DFT results

With HSE06, we obtain for a 2D sheet of SnGeTeSe (remark: doubtful: it includes the strain energy of another functional's geometry) an alloy formation energy referenced to the corresponding SnGeSe2 and SnGeTe2 sheets of 6.474 meV per atom.